DFT results

r2SCAN with HSE06 band edges predicts that Os on a ZnO(000-1) substrate (remark: this method failed its lab check) has an electron barrier of -0.38 eV and a hole barrier of 2.88 eV.
r2SCAN+rVV10 with HSE06 band edges gives a Pt(001)/CaWO4(001) stack an electron barrier of 2.00 eV.
r²SCAN gives Si(001)/MoSi2(110) heterointerface with Se atoms occupying Si sites (1.12×10¹⁴ cm⁻²) (remark: an idealized interface; this method failed its lab check) an electron barrier of 0.26 eV and a hole barrier of 0.52 eV.
r2SCAN with HSE06 band edges predicts that Y2C on an InAlAs2(001) substrate (remark: this method failed its lab check) has an electron barrier of 0.01 eV and a hole barrier of 1.35 eV.
r2SCAN+rVV10 with HSE06 band edges gives Nb2CS2/InSe monolayer (remark: this method failed a lab check: a barrier's change between two contacts, against spectra) an electron barrier of 1.57 eV and a hole barrier of 0.842 eV.
r2SCAN with HSE06 band edges predicts that PdAs2 on a c-BN(110) substrate (remark: this method failed its lab check) has an electron barrier of 2.65 eV and a hole barrier of 3.13 eV.
r2SCAN+rVV10 with HSE06 band edges gives NdSe(100) [Fm-3m] on InN(11-20) [P63mc] (remark: this method failed a lab check: a barrier's change between two metals on one substrate; 4f levels left out) an electron barrier of -1.16 eV and a hole barrier of 1.85 eV.
r2SCAN+rVV10 with HSE06 band edges predicts that CuPd(110) on B2O3(01−11) (trigonal boria structure) has an electron barrier of 3.57 eV.
r2SCAN+rVV10 with HSE06 band edges gives NbGe2(10-10) [P6222] on LaYO3(100) [Pnma] (remark: this method failed a lab check: a barrier's change between two metals on one substrate) an electron barrier of 2.52 eV and a hole barrier of 3.84 eV.
r2SCAN with hybrid band edges predicts that amorphous Hf0.7Ta0.3O1.84N0.2 on GaN (remark: a learned potential made the glass; this method failed a lab check: barrier for electrons) has an electron barrier of 1.264 eV.
r2SCAN+rVV10 with HSE06 band edges gives La10Si8O3(10-10) [P6/mmm] on SiO2(100) [I-42d] (remark: this method failed a lab check: a barrier's change between two metals on one substrate) an electron barrier of 2.26 eV and a hole barrier of 5.57 eV.
r2SCAN with HSE06 band edges gives Sc5Si3 on a Si(110) substrate, with interfacial S (remark: this method failed its lab check) an electron barrier of 0.22 eV and a hole barrier of 0.90 eV.
r2SCAN with HSE06 band edges gives Sn on Si(111) an electron barrier of 0.68 eV and a hole barrier of 0.44 eV. Experiment gives Sn on Si a Schottky barrier for electrons of 0.58 eV (100 to 200 K, n-type, polycrystalline contact, (111) and (100) faces, C-V).
r2SCAN+rVV10 with HSE06 band edges predicts that V3S(100) [I-42m] on Te(10-10) [P3121] (remark: this method failed a lab check: a barrier's change between two metals on one substrate) has an electron barrier of 0.42 eV and a hole barrier of -0.01 eV.
r2SCAN+rVV10 with HSE06 band edges predicts that Na(110) [Im-3m] on Dy2O3(110) [Ia-3] (remark: this method failed a lab check: a barrier's change between two metals on one substrate; 4f levels left out) has an electron barrier of 1.16 eV and a hole barrier of 4.33 eV.
r2SCAN+rVV10 with HSE06 band edges predicts that Cu(111)/GeS monolayer (remark: this method failed a lab check: a barrier's change between two contacts, against spectra) has an electron barrier of 0.98 eV and a hole barrier of 1.42 eV.
r2SCAN with HSE06 band edges gives PtSn on a BeTe(110) substrate (remark: this method failed its lab check) an electron barrier of 2.05 eV and a hole barrier of 0.36 eV.
r2SCAN with HSE06 band edges gives NbSn2 on a 4H-SiC(000-1) substrate (remark: this method failed its lab check) an electron barrier of 2.17 eV and a hole barrier of 0.96 eV.
r2SCAN+rVV10 with HSE06 band edges gives Pnma IrSi(101) on Pmn21 Cu2CdSiSe4(010) (remark: this method failed a lab check: a barrier's change between two metals on one substrate) an electron barrier of 0.64 eV and a hole barrier of 0.93 eV.
r2SCAN+rVV10 with HSE06 band edges predicts that an Au(111)/LiF(001) stack has an electron barrier of 7.14 eV.
r2SCAN with HSE06 band edges predicts that CoSi2 on AlN(0001) (remark: this method failed its lab check) has an electron barrier of 2.62 eV and a hole barrier of 2.99 eV.
r2SCAN+rVV10 with HSE06 band edges gives MoO2(10-1) [P21/c] on ScAl3N4(010) [Cm] [wurtzite (11-20)] (remark: this method failed a lab check: a barrier's change between two metals on one substrate) an electron barrier of 3.10 eV and a hole barrier of 1.94 eV.
r2SCAN+rVV10 with HSE06 band edges predicts that WC(11-20) [P-6m2] on Ga2O3(0001) [R-3c] (remark: this method failed a lab check: a barrier's change between two metals on one substrate) has an electron barrier of 1.12 eV and a hole barrier of 3.52 eV.
r2SCAN with HSE06 band edges predicts that Ta5Si3 on a Si(111) substrate, with interfacial Ir (remark: this method failed its lab check) has an electron barrier of 0.60 eV and a hole barrier of 0.51 eV.